- gas-phase dissociative ionization e⁻ + TaF4(NHMe) → TaF4 + NHMe⁺ (rearranged) + 2 e⁻: ωB97M-V//ωB97X-D3(BJ) (remark: not checked against measurements) thermochemical threshold energy at 0 K 9.93 eV
- B-doped Mo(100) (one substitutional dopant, site 1.4 Å below the surface): RPBE on rescaled rev-vdW-DF2 geometries (remark: the same calculation in rev-vdW-DF2 missed its lab check on pure metals; a whole plane shifted sideways, so it may depend on the slab's size) substitution energy (B taken from gaseous BH3 minus 3/2 H2, Mo returned to solid Mo) -0.25 eV, segregation energy (from the like site 4.6 Å deep, negative if this site is favored) -1.72 eV